{"formula": "amorphous HfO₂/amorphous InGa₃Zn₂O₈ heterostructure", "case": "Zn atom (bonded to 4 O at 1.94 to 2.09 Å; 4.7 Å from the defect's centre; 0.5 Å into the amorphous InGa3Zn2O8 from the interface) at an O vacancy with added H (charge +3; 4.2 Å into the amorphous InGa3Zn2O8 from the interface) in a stack", "xc": "HSE06", "remark": "one small model of the interface; includes a wider rearrangement of the stack; atoms move off their sites; the passivant doesn't stay bonded at the defect", "q_IAO(Zn) in the ground state [e]": 1.49}